First-principles data

| Crystal | Symmetry | Functional | Calculated energy gap [eV] |
|---|---|---|---|
| Al5O6(BO3) | Cmc21 | GW (G0W0@r²SCAN) | 8.33 |